DFT results

Calculations on individual Ni atom on a free-standing graphene membrane with one C vacancy, its 3 undercoordinated neighbours replaced by N (as adsorbed, periodic sheet model with 71 atoms) with r²SCAN+rVV10 yield an adatom-side work function of 3.35 eV.
With r²SCAN+rVV10, we obtain for an W(100) substrate with a pseudomorphic Pd coating (coverage of 1 monolayer) (remark: the slab's magnetism may be an artefact) a work function of 4.97 eV, a d<sub>min</sub> between first-ML atoms and substrate W of 2.71 Å, a Bader charge per atom in the first layer of -0.52 e, a top-layer spin magnetic moment per atom (Hirshfeld, absolute value) of 0.01 μB and a d-band centre of the outermost atomic layer, referenced to the Fermi energy of -2.70 eV.
With rev-vdW-DF2, we obtain for a layer of adsorbed N(CH<sub>3</sub>)<sub>2</sub> on silicon-terminated TaSi<sub>2</sub> (10-12) (periodic surface cell of 1.53 square nanometres) (remark: the surface itself rearranges) a work function of the adsorbate-covered surface at 4.6 per nm² of 3.34 eV, a mean atoms-in-molecules (Bader) net charge per adsorbate at 4.6 per square nanometre of -0.76 e, a work function of the adsorbate-covered surface at 5.2 per nm² of 3.21 eV, a mean atoms-in-molecules (Bader) net charge per adsorbate at 5.2 per square nanometre of -0.76 e, a work function of the adsorbate-covered surface at 5.9 per nm² of 3.02 eV and a mean atoms-in-molecules (Bader) net charge per adsorbate at 5.9 per square nanometre of -0.77 e.
With r²SCAN+rVV10, we obtain for an V(100) substrate with a pseudomorphic Zr coating (3 ML film) (remark: the slab's magnetism may be an artefact) a work function of 4.06 eV, a d<sub>min</sub> between first-ML atoms and substrate V of 2.88 Å, a top-layer spin magnetic moment per atom (Hirshfeld, absolute value) of 0.42 μB and a d-band centre of the outermost atomic layer, referenced to the Fermi energy of 1.60 eV.
Calculations on initially clean Al(111) after adsorption of 10.9 Br atoms per nm² (in-plane supercell area: 0.83 nm2) with r²SCAN+rVV10 (remark: a rebuilt layer, which a real surface needn't reach; this method missed its lab check on level shifts) yield a work function of 5.60 eV and a work function change relative to the unmodified surface of 1.41 eV.
With rev-vdW-DF2, we obtain for an adlayer of HCOO on Ni(111) (0.85 nm² cell) a work function of the adsorbate-covered surface at 4.7 per nm² of 4.41 eV, a mean atoms-in-molecules (Bader) net charge per adsorbate at 4.7 per square nanometre of -0.59 e, a work function of the adsorbate-covered surface at 5.9 per nm² of 4.30 eV, a mean atoms-in-molecules (Bader) net charge per adsorbate at 5.9 per square nanometre of -0.57 e, a work function of the adsorbate-covered surface at 7.1 per nm² of 4.20 eV and a mean atoms-in-molecules (Bader) net charge per adsorbate at 7.1 per square nanometre of -0.56 e.
Calculations on a coherent epitaxial Os layer on a one-monolayer-thick MoS<sub>2</sub> sheet (2 ML film) with r²SCAN+rVV10 yield a work function of 4.96 eV, a d<sub>min</sub> between first-ML atoms and substrate S of 2.31 Å, a Bader charge per atom in the first layer of 0.20 e, a top-layer spin magnetic moment per atom (Hirshfeld, absolute value) of 0.00 μB and a d-band centre of the outermost atomic layer, referenced to the Fermi energy of -1.58 eV.
Calculations on a freestanding 0.63 nm (100) film of Mo (Im-3m, cubic) (4 atomic planes, ordered array of 10.1 Cl adatoms per nm² on the upper surface) with PBEsol on rescaled r²SCAN geometries (remark: this method missed its lab check on elements' work functions) yield a WF (avg. of top and bottom faces) of 4.37 eV.
With rev-vdW-DF2, we obtain for a NO overlayer on the Si-terminated (011) face of PtSi (b < a < c axis setting) (periodic surface cell of 1.58 square nanometres) (remark: the surface itself rearranges) a work function of the adsorbate-covered surface at 5.7 per nm² of 6.40 eV, a mean atoms-in-molecules (Bader) net charge per adsorbate at 5.7 per square nanometre of -1.73 e, a work function of the adsorbate-covered surface at 6.3 per nm² of 6.51 eV and a mean atoms-in-molecules (Bader) net charge per adsorbate at 6.3 per square nanometre of -1.66 e.
Calculations on a free-standing 0.59 nm thick (001) film of NbAs (I41md) (4 atomic layers, unlike faces with the top one Nb-terminated, with 8.3 H atoms/nm² adsorbed in an ordered layer on the top face) with DFT-r2SCAN (remark: this method missed its lab check on elements' work functions; magnetic here, unlike the bulk, perhaps spuriously) yield a WF (avg. of top and bottom faces) of 5.22 eV.
With PBEsol on rescaled r²SCAN geometries, we obtain for a free-standing 0.42 nm diameter [100] nanowire of CoSi2 (Fm-3m) (6 atoms per repeat, as Co2Si4) (remark: this method missed its lab check on elements' work functions) a work function of 4.38 eV.
With PBEsol on rescaled r²SCAN geometries, we obtain for a freestanding 0.77 nm (100) film of Ir (Fm-3m, cubic) (4 monolayers) (remark: this method missed its lab check on elements' work functions) a work function of 5.74 eV.
Calculations on an adlayer of ZrCp on Si-terminated ZrSi2(021) (axes c < a < b) (periodic surface cell of 0.92 square nanometres) with rev-vdW-DF2 yield a work function of the adsorbate-covered surface at 1.1 per nm² of 4.39 eV, a mean atoms-in-molecules (Bader) net charge per adsorbate at 1.1 per square nanometre of 0.92 e, a work function of the adsorbate-covered surface at 2.2 per nm² of 4.11 eV, a mean atoms-in-molecules (Bader) net charge per adsorbate at 2.2 per square nanometre of 0.85 e, a work function of the adsorbate-covered surface at 3.3 per nm² of 3.52 eV and a mean atoms-in-molecules (Bader) net charge per adsorbate at 3.3 per square nanometre of 0.71 e.
With r²SCAN+rVV10, we obtain for an Ti(0001) substrate with a pseudomorphic Ru coating (3 ML film) (remark: the slab's magnetism may be an artefact) a work function of 4.69 eV, a d<sub>min</sub> between first-ML atoms and substrate Ti of 2.47 Å, a top-layer spin magnetic moment per atom (Hirshfeld, absolute value) of 0.00 μB and a d-band centre of the outermost atomic layer, referenced to the Fermi energy of -1.48 eV.
Calculations on an isolated [110] wire in vacuum, 0.57 nm in diameter, of RuAl intermetallic (Pm-3m, cubic) (Al<sub>4</sub>Ru<sub>4</sub> per period, 8 atoms in total) with PBEsol on rescaled r²SCAN geometries (remark: this method missed its lab check on elements' work functions) yield a work function of 4.29 eV.
With rev-vdW-DF2, we obtain for an adlayer of NH2 on Rh(111) (1.01 nm² cell) (remark: lies above a mixture of thinner and denser layers in rev-vdW-DF2) a work function of the adsorbate-covered surface at 9.9 per nm² of 2.80 eV and a mean atoms-in-molecules (Bader) net charge per adsorbate at 9.9 per square nanometre of -0.32 e.
With rev-vdW-DF2, we obtain for an adlayer of chd on Ru(10-15) (1.35 nm² cell, chd: 1,3-cyclohexadiene) (remark: at best metastable in rev-vdW-DF2) a work function of the adsorbate-covered surface at 2.2 per nm² of 3.89 eV and a mean atoms-in-molecules (Bader) net charge per adsorbate at 2.2 per square nanometre of -0.39 e.
With r²SCAN+rVV10, we obtain for an Mg(0001) substrate with a pseudomorphic Ru coating (2 ML film) a work function of 4.38 eV, a d<sub>min</sub> between first-ML atoms and substrate Mg of 2.80 Å, a top-layer spin magnetic moment per atom (Hirshfeld, absolute value) of 1.71 μB and a d-band centre of the outermost atomic layer, referenced to the Fermi energy of -1.43 eV.
With rev-vdW-DF2, we obtain for an adlayer of C2H5 on Pt(111) (1.29 nm² cell) a work function of the adsorbate-covered surface at 7.0 per nm² of 4.26 eV, a mean atoms-in-molecules (Bader) net charge per adsorbate at 7.0 per square nanometre of -0.03 e, a work function of the adsorbate-covered surface at 7.8 per nm² of 4.17 eV, a mean atoms-in-molecules (Bader) net charge per adsorbate at 7.8 per square nanometre of -0.04 e, a work function of the adsorbate-covered surface at 9.3 per nm² of 4.11 eV and a mean atoms-in-molecules (Bader) net charge per adsorbate at 9.3 per square nanometre of -0.05 e.
Calculations on one Ir atom on a free-standing trigonal-prismatic (1H) TaS<sub>2</sub> monolayer missing one S atom from its upper face (at its adsorption site for approach from above, sheet supercell of 47 atoms) with rev-vdW-DF2 yield an adatom-side work function of 5.91 eV.
With r²SCAN+rVV10, we obtain for an Au(100) substrate with a pseudomorphic Pt coating (2 ML film) a work function of 5.80 eV, a d<sub>min</sub> between first-ML atoms and substrate Au of 2.84 Å, a Bader charge per atom in the first layer of 0.03 e, a top-layer spin magnetic moment per atom (Hirshfeld, absolute value) of 0.44 μB and a d-band centre of the outermost atomic layer, referenced to the Fermi energy of -2.16 eV.
With r²SCAN+rVV10, we obtain for an Pt(110) substrate with a pseudomorphic W coating (2 ML film) (remark: the program warned about an electronic state; the slab's magnetism may be an artefact) a work function of 4.28 eV, a d<sub>min</sub> between first-ML atoms and substrate Pt of 2.70 Å, a Bader charge per atom in the first layer of 0.64 e, a top-layer spin magnetic moment per atom (Hirshfeld, absolute value) of 0.15 μB and a d-band centre of the outermost atomic layer, referenced to the Fermi energy of 0.20 eV.
With RPBE on rescaled r²SCAN geometries, we obtain for a freestanding 1.06 nm (110) film of IrAl intermetallic (Pm-3m, cubic) (5 monolayers) (remark: this method missed its lab check on elements' work functions) a work function of 4.91 eV.
With RPBE on rescaled r²SCAN geometries, we obtain for a free-standing 0.86 nm diameter [100] nanowire of NiSi2 (Fm-3m) (24 atoms per repeat, as Ni8Si16) (remark: this method missed its lab check on elements' work functions; run without spin, though it may be magnetic) a work function of 4.72 eV.
With r²SCAN+rVV10, we obtain for pseudomorphic Fe on Ag(110) (2 monolayers) (remark: two layers have merged into one denser, buckled layer) a work function of 4.49 eV, a d<sub>min</sub> between first-ML atoms and substrate Ag of 2.68 Å, a Bader charge per atom in the first layer of 0.12 e, a top-layer spin magnetic moment per atom (Hirshfeld, absolute value) of 3.07 μB and a d-band centre of the outermost atomic layer, referenced to the Fermi energy of -1.24 eV.
With DFT-r2SCAN, we obtain for a free-standing 1.65 nm diameter [100] nanowire of WSi2 (I4/mmm) (51 atoms per repeat, as W17Si34) (remark: this method missed its lab check on elements' work functions; magnetic here, unlike the bulk, perhaps spuriously) a work function of 4.62 eV.
With rev-vdW-DF2, we obtain for O overlayer of adatoms on Si-terminated NbSi<sub>2</sub>(10-12) (periodic surface cell of 1.53 square nanometres) (remark: the surface itself rearranges) a work function of the adsorbate-covered surface at 11.7 per nm² of 5.60 eV, a mean atoms-in-molecules (Bader) net charge per adsorbate at 11.7 per square nanometre of -1.52 e, a work function of the adsorbate-covered surface at 13.7 per nm² of 5.90 eV, a mean atoms-in-molecules (Bader) net charge per adsorbate at 13.7 per square nanometre of -1.53 e, a work function of the adsorbate-covered surface at 15.6 per nm² of 5.67 eV and a mean atoms-in-molecules (Bader) net charge per adsorbate at 15.6 per square nanometre of -1.53 e.
Calculations on an Au(110) substrate with a pseudomorphic Nb coating (2 ML film) with r²SCAN+rVV10 yield a work function of 3.72 eV, a d<sub>min</sub> between first-ML atoms and substrate Au of 2.89 Å, a Bader charge per atom in the first layer of 0.64 e, a top-layer spin magnetic moment per atom (Hirshfeld, absolute value) of 0.40 μB and a d-band centre of the outermost atomic layer, referenced to the Fermi energy of 0.66 eV.
With rev-vdW-DF2, we obtain for CH<sub>3</sub>CH(CH<sub>2</sub>)CH<sub>3</sub>-covered Al/Ni-terminated NiAl(110) (periodic surface cell of 0.94 square nanometres) a work function of the adsorbate-covered surface at 4.3 per nm² of 4.07 eV, a mean atoms-in-molecules (Bader) net charge per adsorbate at 4.3 per square nanometre of -0.64 e, a work function of the adsorbate-covered surface at 5.3 per nm² of 4.04 eV and a mean atoms-in-molecules (Bader) net charge per adsorbate at 5.3 per square nanometre of -0.63 e.
With rev-vdW-DF2, we obtain for an adlayer of atomic I on Si-terminated C54-TiSi2(111) (1.36 nm² cell) a work function of the adsorbate-covered surface at 0.7 per nm² of 4.79 eV, a mean atoms-in-molecules (Bader) net charge per adsorbate at 0.7 per square nanometre of -0.39 e, a work function of the adsorbate-covered surface at 2.2 per nm² of 4.90 eV, a mean atoms-in-molecules (Bader) net charge per adsorbate at 2.2 per square nanometre of -0.39 e, a work function of the adsorbate-covered surface at 3.7 per nm² of 4.79 eV and a mean atoms-in-molecules (Bader) net charge per adsorbate at 3.7 per square nanometre of -0.38 e.
With rev-vdW-DF2, we obtain for an adlayer of PF3 on Si-terminated MnP-type RhSi(011) (axes b < a < c) (1.58 nm² cell) a work function of the adsorbate-covered surface at 4.4 per nm² of 5.37 eV, a mean atoms-in-molecules (Bader) net charge per adsorbate at 4.4 per square nanometre of 0.01 e, a work function of the adsorbate-covered surface at 5.1 per nm² of 5.37 eV and a mean atoms-in-molecules (Bader) net charge per adsorbate at 5.1 per square nanometre of 0.02 e.
With rev-vdW-DF2, we obtain for NO-covered Ni/Si-terminated NiSi(111) (periodic surface cell of 1.16 square nanometres) (remark: the surface itself rearranges) a work function of the adsorbate-covered surface at 3.5 per nm² of 5.80 eV, a mean atoms-in-molecules (Bader) net charge per adsorbate at 3.5 per square nanometre of -2.21 e, a work function of the adsorbate-covered surface at 4.3 per nm² of 5.88 eV, a mean atoms-in-molecules (Bader) net charge per adsorbate at 4.3 per square nanometre of -2.22 e, a work function of the adsorbate-covered surface at 5.2 per nm² of 6.02 eV and a mean atoms-in-molecules (Bader) net charge per adsorbate at 5.2 per square nanometre of -2.16 e.